First-principles data

Calculations on cobalt blue (CoAl2O4) with r2SCAN+U yield a zz component of the Co electric-field-gradient tensor in its principal axis system of 0.00 ×10²¹ V/m², a zz component of the Al electric-field-gradient tensor in its principal axis system of -0.96 ×10²¹ V/m², an asymmetry parameter η of the Al EFG tensor of 0.00, a size of the Al NMR quadrupolar coupling CQ of 3.40 MHz, a highest nuclear quadrupole resonance frequency of aluminum of 1.02 MHz and a zz component of the O electric-field-gradient tensor in its principal axis system of 0.85 ×10²¹ V/m². Calculations on the 121Sb Mössbauer spectrum of FeGeSbO6 (space group No. 163) with r²SCAN yield a δIS (Sb, rel. to InSb) of 8.01 mm/s, a quadrupole coupling eQV_zz at the Sb site of -2.52 mm/s, a zz component of the Sb electric-field-gradient tensor in its principal axis system of 5.74 ×10²¹ V/m² and an asymmetry parameter η of the Sb EFG tensor of 0.00. With r²SCAN, we obtain for Hf2RhSi2 (space group No. 127) a real dielectric function ε1(633 nm) of 13 and an imaginary part of the dielectric function at 633 nm of 24. With r2SCAN+U, we obtain for MgNiTiO(PO4)2 (space group Pnma) a nearest-neighbour P–O distance of 1.53 Å, a nearest-neighbour Ti–O distance of 1.81 Å, a nearest-neighbour Mg–O distance of 1.98 Å and a nearest-neighbour Ni–O distance of 2.04 Å.